Simulation summary

Within rev-vdW-DF2//r2SCAN+rVV10, tetrakis(dimethylamido)hafnium adsorbed on a full inhibitor layer of FC6H4NH2 (bound by FC6H4NH2 + OH* → C6H5NF* + H2O; 3.3 per nm²) on OH-terminated amorphous HfO₂ (6.7 OH nm⁻²) (cell footprint 1.19 nm²) (remark: not checked against measurements; one patch of a glass that a learned potential made) is found to have a molecular adsorption energy (negative if bound) of -0.74 eV. Dimethylbis(methylcyclopentadienyl)hafnium adsorbed on TiN(111), with a full layer of O in the places of the next N, and H on one O in three (1.62 nm² cell) was studied in optB88-vdW//r2SCAN+rVV10 (remark: not checked against measurements), where its molecular adsorption energy (negative if bound) equals -1.16 eV.